Calculated properties

(1 1 0) Ti₃Ru surface in #225, film 4.4 angstroms in thickness by DFT-PBEsol → net magnetic moment 0.35 μB/atom
(1 1 0) MnPt₂Al surface in #123, film 8.0 angstroms in thickness by DFT (LDA) (remark: not the ground state) → net magnetic moment 1.02 μB/atom